Computed values

r²SCAN predicts that tetragonal As4Hf2Pd (space group P-4m2, tetragonal) has a volume of 18.6 Å³ per atom.
SevenNet-l3i5 (machine-learned potential) gives monoclinic Bi3Cd4O14Sb (space group C2/m, monoclinic) a lowest optical phonon at the zone centre (negative if imaginary) of -28.71 cm⁻¹.